crystal; symmetry; functional; result
Co₃TiO₈; P6₃mc, No. 186; r2SCAN+U; "average Bader charge of Co 1.68 e; average Bader charge of Ti 2.40 e; average Bader charge of O -0.93 e"
CoRuP; Pnma, No. 62; DFT (r2SCAN); "average Bader charge of Co 0.22 e; average Bader charge of Ru 0.15 e; average Bader charge of P -0.37 e"
NaPdNp₂S₄; Cmcm, No. 63; DFT (r2SCAN); "average Bader charge of Na 0.89 e; average Bader charge of Pd -0.06 e; average Bader charge of Np 1.88 e; average Bader charge of S -1.15 e"
Li2PuPN; I4/mcm; DFT (r2SCAN); "average Bader charge of Li 0.87 e; average Bader charge of Pu 1.74 e; average Bader charge of P -1.80 e; average Bader charge of N -1.67 e"
Ba₃Zn₂Sn₇; Cmmm, No. 65; DFT (r2SCAN); "average Bader charge of Ba 1.20 e; average Bader charge of Zn -0.13 e; average Bader charge of Sn -0.48 e"
Pd₃In₂Sb; Cmcm, No. 63; DFT (r2SCAN); "average Bader charge of Pd -0.57 e; average Bader charge of In 0.66 e; average Bader charge of Sb 0.39 e"
Lu₂FeAl₄Ge₂; I4/mmm, No. 139; DFT (r2SCAN); "average Bader charge of Lu 1.52 e; average Bader charge of Fe -4.41 e; average Bader charge of Al 1.39 e; average Bader charge of Ge -2.09 e"
EuSeO₄; Cmcm, No. 63; DFT (r2SCAN); "average Bader charge of Eu 1.75 e; average Bader charge of Se 2.92 e; average Bader charge of O -1.17 e"
BaAu₂GaGe; I-4m2, No. 119; DFT (r2SCAN); "average Bader charge of Ba 1.34 e; average Bader charge of Au -0.93 e; average Bader charge of Ga 0.38 e; average Bader charge of Ge 0.14 e"
ScNi4Al; F-43m; DFT (r2SCAN); "average Bader charge of Sc 1.55 e; average Bader charge of Ni -0.65 e; average Bader charge of Al 1.05 e"
NdAuGe; P6₃mc, No. 186; DFT (r2SCAN); "average Bader charge of Nd 1.67 e; average Bader charge of Au -1.13 e; average Bader charge of Ge -0.54 e"
Ba₂Sr₃As₃; P6₃/mcm, No. 193; r2SCAN+rVV10; "average Bader charge of Ba 1.23 e; average Bader charge of Sr 1.29 e; average Bader charge of As -2.00 e"
C₄H₃BrN₂O; P2₁/c, No. 14; r2SCAN+rVV10; "average Bader charge of C 0.76 e; average Bader charge of H 0.28 e; average Bader charge of O -1.25 e; average Bader charge of N -1.31 e; average Bader charge of Br 0.00 e"
Co2CrV3(PO4)6; P1; r2SCAN+U; "average Bader charge of Co 1.52 e; average Bader charge of Cr 2.02 e; average Bader charge of V 2.24 e; average Bader charge of P 3.90 e; average Bader charge of O -1.47 e"
Ag3Au4Ga; I4/mmm; DFT (r2SCAN); "average Bader charge of Ag 0.20 e; average Bader charge of Au -0.30 e; average Bader charge of Ga 0.63 e"
C10H10LiNO3; C2; r2SCAN+rVV10; "average Bader charge of Li 0.90 e; average Bader charge of C 0.33 e; average Bader charge of O -1.31 e; average Bader charge of N -1.30 e; average Bader charge of H 0.10 e"
Cs₂Tb₆N₂Te₇; C2/m, No. 12; r2SCAN+rVV10; "average Bader charge of Cs 0.78 e; average Bader charge of Tb 1.81 e; average Bader charge of N -1.76 e; average Bader charge of Te -1.27 e"
NiRhSb₆; C2/m, No. 12; r2SCAN+rVV10; "average Bader charge of Ni -0.25 e; average Bader charge of Rh -0.62 e; average Bader charge of Sb 0.15 e"
SrNiIrSn₂; I-4m2, No. 119; DFT (r2SCAN); "average Bader charge of Sr 1.41 e; average Bader charge of Ni -0.23 e; average Bader charge of Ir -1.18 e; average Bader charge of Sn 0.00 e"
Mg₄In₂Ga; Cmcm, No. 63; DFT (r2SCAN); "average Bader charge of Mg 1.42 e; average Bader charge of In -1.72 e; average Bader charge of Ga -2.24 e"
LaSb3S6; P21/m; r2SCAN+rVV10; "average Bader charge of La 1.90 e; average Bader charge of Sb 1.28 e; average Bader charge of S -0.96 e"
Fe₃Pd₄Cu; P4/mmm, No. 123; DFT (r2SCAN); "average Bader charge of Fe 0.61 e; average Bader charge of Pd -0.51 e; average Bader charge of Cu 0.20 e"
B₃N₃Cl₆; R3, No. 146; r2SCAN+rVV10; "average Bader charge of B 2.23 e; average Bader charge of N -1.62 e; average Bader charge of Cl -0.31 e"
Cs₂ZrGe₂O₇; C2/c, No. 15; DFT (r2SCAN); "average Bader charge of Cs 0.86 e; average Bader charge of Zr 2.76 e; average Bader charge of Ge 2.47 e; average Bader charge of O -1.35 e"